Calculated properties

According to harmonic transition-state theory on RPBE//rev-vdW-DF2, the surface reaction AlI$_2$(ads) + NiCl$_2$(ads) → AlClI$_2$(ads) + NiCl(ads) on Al-terminated NiAl(100) (remark: a lower minimum than the products' lies just after the saddle) has a log10 of the reverse rate constant in s⁻¹ at 300 °C, per site at unit coverages of 5.7.

At the harmonic transition-state theory on optB88-vdW//rev-vdW-DF2 level, SiH$_4$(a) → SiH$_3$(a) + H(a) on Ru(0001) precovered with 1.3 hexafluoroacetylacetonato ligands/nm² (1.59 nm² cell, hfac: hexafluoroacetylacetonate) (remark: the same calculation in rev-vdW-DF2 missed its lab check on clean surfaces' barriers; no saddle, as the path falls straight to the products; may be too fast, as any rise to the separated fragments isn't counted; a reactant or product has no intact minimum) shows a log10 of the reverse rate constant in s⁻¹ at 300 °C, per site at unit coverages of 11.1.

According to harmonic transition-state theory on optB88-vdW//rev-vdW-DF2, CH$_3$CH$_2$I(ad) → CH$_2$CH$_2$I(ad) + H(ad) on Cp/Mo(110) (Cp precoverage 2.3 × 10¹⁴ cm⁻²) (surface cell area 1.75 nm²) (remark: the same calculation in rev-vdW-DF2 missed its lab check on clean surfaces' barriers; an adsorbed state may be short-lived; the saddle is mainly another motion than the bond's breaking; further bonds break past the saddle) has a log10 of the reverse rate constant in s⁻¹ at 300 °C, per site at unit coverages of 13.1.

At the harmonic transition-state theory on optB88-vdW//rev-vdW-DF2 level, the reaction Rh(hfac)* → Rh* + hfac* on Rh(100) (hfac: hexafluoroacetylacetonate) (remark: the same calculation in rev-vdW-DF2 missed its lab check on barriers) shows a log10 of the reverse rate constant in s⁻¹ at 300 °C, per site at unit coverages of 8.8.

At the harmonic transition-state theory on RPBE//rev-vdW-DF2 level, the elementary step SiCl$_3$OC(CH$_3$)(CHC(CH$_3$)(O))* → acac* + SiCl$_3$* over the Co/Si-terminated CoSi$_2$(110) slab (acac: acetylacetonate) (remark: only an estimate, as no saddle converged) shows a log10 of the reverse rate constant in s⁻¹ at 300 °C, per site at unit coverages of -0.2 and a log10 of the reaction probability per incident gas molecule at 300 °C of -15.5.

At the harmonic transition-state theory on optB88-vdW//rev-vdW-DF2 level, the reaction Si3H8* → SiH3SiHSiH3* + H* on Si-terminated MnP-type RhSi(011) (axes b < a < c) precovered with 4.4 PF3 per nm² (surface cell area 1.58 nm²) (remark: the same calculation in rev-vdW-DF2 missed its lab check on clean surfaces' barriers; an adsorbed state may be short-lived) shows a log10 of the reverse rate constant in s⁻¹ at 300 °C, per site at unit coverages of 9.1.

At the harmonic transition-state theory on optB88-vdW//rev-vdW-DF2 level, the surface reaction SiH$_3$Cl* → SiH$_2$Cl* + H* on the silicon-terminated (111) face of C54-phase TiSi$_2$ at an initial C$_6$H$_6$ coverage of 1.7 per nm² (surface cell area 1.82 nm²) (remark: the same calculation in rev-vdW-DF2 missed its lab check on clean surfaces' barriers) shows a log10 of the reverse rate constant in s⁻¹ at 300 °C, per site at unit coverages of 8.2 and a log10 of the reactive sticking coefficient at 300 °C, neglecting site blocking by the layer of 0.0.

According to harmonic transition-state theory on r2SCAN+rVV10//rev-vdW-DF2, the reaction Si3H8* + Cl* → SiH3SiH2SiH2* + HCl* on Co/Si-terminated CoSi(100) precovered with 8.5 Cl per nm² (1.17 nm² cell) (remark: the same calculation in rev-vdW-DF2 missed its lab check on clean surfaces' barriers; the surface itself rearranges; the layer rearranges into a higher form than its reference, and a lower one may exist; the barrier may be too high, as the path starts above the reactants' lowest state; the slab's lower magnetic state isn't used) has a log10 of the reverse rate constant in s⁻¹ at 300 °C, per site at unit coverages of -4.1.

At the harmonic transition-state theory on optB88-vdW//rev-vdW-DF2 level, the reaction Ir(MeCp)(cod)* → Ir(cyclo[CH2CH2CHCHCH2CHCHCH])(MeCp)* + H* on Ir(100) (cod: 1,5-cyclooctadiene) (remark: the same calculation in rev-vdW-DF2 missed its lab check on barriers; an adsorbate's ring lies on the surface, and has nearly left its metal; close to its periodic image, so may depend on the cell's size) shows a log10 of the reverse rate constant in s⁻¹ at 300 °C, per site at unit coverages of -19.1.

According to harmonic transition-state theory on rev-vdW-DF2, the reaction AlH(CH$_3$)$_2$Cl* → AlH(CH$_3$)Cl* + CH$_3$* on Al/Cu-terminated θ-CuAl$_2$(101) (remark: this method missed its lab check on barriers; the barrier may be far too high, as the path may not begin at the reactant's lowest pose) has a log10 of the reverse rate constant in s⁻¹ at 300 °C, per site at unit coverages of 4.8.

According to harmonic transition-state theory on RPBE//rev-vdW-DF2, the SiH$_2$I$_2$* → SiHI$_2$* + H* step on a NiSi(111) slab with Ni/Si termination and 1.3 iPr-amd per nm² already adsorbed (1.54 nm² cell, iPr-amd: N,N'-diisopropylacetamidinate) has a log10 of the reverse rate constant in s⁻¹ at 300 °C, per site at unit coverages of 1.2.

According to harmonic transition-state theory on optB88-vdW//rev-vdW-DF2, HCl_ad → Cl_ad + H_ad on WSi$_2$(112) (tetragonal, Si termination, preadsorbed F at 12.1 nm⁻²) (surface cell area 1.24 nm²) (remark: the same calculation in rev-vdW-DF2 missed its lab check on clean surfaces' barriers; the surface itself rearranges; the layer rearranges into a higher form than its reference, and a lower one may exist; the layer has a lower arrangement that the search missed; the search may have missed a lower arrangement of the layer; may include a further rebuilding of the surface; the saddle is mainly another motion than the bond's breaking) has a log10 of the reverse rate constant in s⁻¹ at 300 °C, per site at unit coverages of -2.1.

At the harmonic transition-state theory on optB88-vdW//rev-vdW-DF2 level, the reaction Ru(Cp)* → Ru(cyclo[CCHCHCHCH])* + H* on Al/Ru-terminated RuAl(110) (remark: the same calculation in rev-vdW-DF2 missed its lab check on barriers; an adsorbate's ring lies on the surface, and has nearly left its metal) shows a log10 of the reverse rate constant in s⁻¹ at 300 °C, per site at unit coverages of 4.1.

At the harmonic transition-state theory on r2SCAN+rVV10//rev-vdW-DF2 level, Al(CH$_3$CH(CH$_2$)CH$_3$)3(a) + ZrCl$_4$(a) → Al(CH$_3$CH(CH$_2$)CH$_3$)3Cl(a) + ZrCl$_3$(a) on Al-terminated D023-ZrAl$_3$ (110) (remark: the same calculation in rev-vdW-DF2 missed its lab check on barriers; a reactant or product has no intact minimum) shows a log10 of the reverse rate constant in s⁻¹ at 300 °C, per site at unit coverages of 3.6.

At the harmonic transition-state theory on RPBE//rev-vdW-DF2 level, the reaction Si3H8* → SiH3SiH2* + SiH3* on Ru/Si-terminated CsCl-type RuSi(110) precovered with 6.2 CO per nm² (surface cell area 0.97 nm²) (remark: the barrier may be too high, as the path starts above the reactants' lowest state; the saddle has no imaginary mode on a rigid slab; the surface itself rearranges) shows a log10 of the reverse rate constant in s⁻¹ at 300 °C, per site at unit coverages of -5.2 and a log10 of the reactive sticking coefficient at 300 °C, neglecting site blocking by the layer of -20.2.

At the harmonic transition-state theory on r2SCAN+rVV10//rev-vdW-DF2 level, the reaction Ta((CH3)3CN)(N(CH3)2)3(NH3)* → Ta((CH3)3CN)(HN(CH3)2)(N(CH3)2)2(NH2)* on N-terminated ε-TaN(10-11) (remark: the same calculation in rev-vdW-DF2 missed its lab check on barriers; further bonds break past the saddle) shows a log10(k$_{rev}$/s⁻¹) at 300 °C of 0.6.

According to harmonic transition-state theory on rev-vdW-DF2, the reaction SiH3Cl* → SiH2Cl* + H* on Si-terminated tetragonal MoSi2(112) precovered with 6.5 Br per nm² (1.24 nm² cell) (remark: this method missed its lab check on clean surfaces' barriers; the surface itself rearranges; the layer rearranges into a higher form than its reference, and a lower one may exist; the layer has a lower arrangement that the search missed; the barrier may be too high, as the path starts above the reactants' lowest state) has a log10 of the reverse rate constant in s⁻¹ at 300 °C, per site at unit coverages of 4.5.

According to harmonic transition-state theory on r2SCAN+rVV10//rev-vdW-DF2, the reaction HfCp2Cl2* + SiI3* → HfCp2Cl* + SiClI3* on Si-terminated HfSi(210) (axes b < c < a) (remark: the same calculation in rev-vdW-DF2 missed its lab check on barriers; an adsorbate has partly split; a pose with a barely broken bond is lower; only an estimate, as no saddle converged) has a log10 of the reverse rate constant in s⁻¹ at 300 °C, per site at unit coverages of 4.8.

According to harmonic transition-state theory on RPBE//rev-vdW-DF2, the surface reaction cyclo[CH$_2$CH$_2$CH$_2$CH$_2$CH$_2$CH$_2$](ads) → cyclo[CH$_2$CH$_2$CH$_2$CH$_2$CH$_2$CH](ads) + H(ads) on Ti$_5$Si$_3$(0001) with mixed Si/Ti termination (remark: the program warned about an electronic state) has a log10 of the reverse rate constant in s⁻¹ at 300 °C, per site at unit coverages of -4.1 and a log10 of the reaction probability per incident gas molecule at 300 °C of -12.2.

According to harmonic transition-state theory on rev-vdW-DF2, SiH$_2$I$_2$* dissociation into SiH$_2$I* and I* on Si-terminated TaSi$_2$(10$\bar{1}$2) with 7.9 preadsorbed Br atoms per nm² (surface cell area 1.53 nm²) (remark: this method missed its lab check on clean surfaces' barriers; the surface itself rearranges; the layer rearranges into a higher form than its reference, and a lower one may exist; an adsorbed state may be short-lived; the layer has a lower arrangement that the search missed; may include a further rebuilding of the surface; only an estimate, as no saddle converged) has a log10 of the reverse rate constant in s⁻¹ at 300 °C, per site at unit coverages of -2.7.

At the harmonic transition-state theory on r2SCAN+rVV10//rev-vdW-DF2 level, the reaction Sc(cyclo[CCHCHCHCH])(Me-amd)(Cp)* → Sc(Me-amd)(Cp)* + cyclo[CCHCHCHCH]* on Sc/Si-terminated ScSi(010) (axes c < a < b) (Me-amd: N,N'-dimethylacetamidinate) (remark: the same calculation in rev-vdW-DF2 missed its lab check on barriers; the saddle is mainly another motion than the bond's breaking) shows a log10 of the reverse rate constant in s⁻¹ at 300 °C, per site at unit coverages of 9.7.

According to harmonic transition-state theory on optB88-vdW//rev-vdW-DF2, the elementary step *Hf(NH$_3$)Br$_3$ → *Hf(HBr)(NH$_2$)Br$_2$ on the Hf/N-terminated (100) surface of HfN (remark: the same calculation in rev-vdW-DF2 missed its lab check on barriers; a structure isn't fully relaxed; a bond is so stretched that an adsorbate may be little more than its pieces) has a log10(k$_{rev}$/s⁻¹) at 300 °C of 7.1.

At the harmonic transition-state theory on optB88-vdW//rev-vdW-DF2 level, MoP(PF$_3$)$_4$* → MoP(PF$_3$)$_3$* + PF$_3$* on the Mo/N-terminated β-Mo$_2$N(001) surface (remark: the same calculation in rev-vdW-DF2 missed its lab check on barriers; the barrier may be too low, as DFT didn't follow the whole path; an earlier saddle may be higher) shows a log10 of the reverse rate constant in s⁻¹ at 300 °C, per site at unit coverages of 1.7.

According to harmonic transition-state theory on rev-vdW-DF2, SiH$_3$CH$_3$* → SiH$_2$CH$_3$* + H* on the Ni-terminated (100) surface of δ-Ni$_2$Si (b < a < c setting) with 2.9 PF$_3$/nm² preadsorbed (surface cell area 1.05 nm²) (remark: this method missed its lab check on clean surfaces' barriers; the layer rearranges into a higher form than its reference, and a lower one may exist) has a log10 of the reverse rate constant in s⁻¹ at 300 °C, per site at unit coverages of 7.0 and a log10 of the reactive sticking coefficient at 300 °C, neglecting site blocking by the layer of 0.0.